Calculated properties

- SnSiGe2 [R3m], (11-20) surface, 8.3 Å film, hydrogen-capped: GGA-PBE calculated band-gap energy 0.9 eV
- SnGeBi4Te8 [C2/m], sheet, 2 layers: rev-vdW-DF2 mean distance to the closest neighbouring atom 3.060 Å, out-of-plane distance between the outermost atoms 25.10 Å, avg. interlayer spacing 13.92 Å
- cubic AlFe₃H [Pm3̄m, no. 221], neutral missing H atom, supercell size: 40 atoms: GGA-PBEsol mean outward displacement of first-shell atoms from the defect site -0.044 Å, maximum host-atom displacement Δr_max 0.044 Å
- orthorhombic Ti₂SnZrBa₄O₁₂ [Pmm2, no. 25]: GGA-PBE electron band mass 2.45 m₀
- anatase-type ZrO₂, neutral missing Zr atom, supercell of 30 atoms, under oxygen-rich conditions: GGA-PBE formation enthalpy 7.0 eV
- trigonal NbTaN₂ [P3m1, no. 156]: r²SCAN a-axis length 2.962 Å, c 16.82 Å
- hexagonal SiC [P6̄m2, no. 187], sheet, thickness of 2 layers: HSE calculated minimum direct band gap 2.893 eV; vs measured: bulk SiC (3C, F-43m): smallest direct gap 6.0 eV (298 K)
- tetragonal SnSiC₂ [P4̄m2, no. 115], neutral missing Si atom, supercell size: 32 atoms: MS2 net μ_spin per cell 3.994 μ_B, largest on-site spin moment 0.372 μ_B